Within the study of adsorption in HSE06+D4 (starting from r2SCAN's structures), the (111) surface of Li2O (space group Fm-3m) is found to have a C adsorption energy (HSE06+D4) of 5.27 eV.

Within the study of adsorption in HSE06+D4 (starting from r2SCAN+rVV10's structures), the (110) surface of chalcopyrite AgGaSe2 (space group I-42d) is found to have a C adsorption energy (HSE06+D4) of 5.29 eV.

The (1 1 2) surface plane of Pd4Se (space group P-42_1c) was studied in the study of adsorption in HSE06+D4 (starting from r2SCAN's structures), where its C adsorption energy (HSE06+D4) equals 2.26 eV.